WSeTe (P-3m1, no. 164), nanosheet, 1-layer; PET-OMat-S+D3(BJ) (machine-learned potential); formation enthalpy: -0.17 eV per atom
ordered AlP0.4As0.6 (R3m, no. 160); LAK (remark: doubtful: it includes the strain energy of another functional's geometry); formation enthalpy: -0.64 eV per atom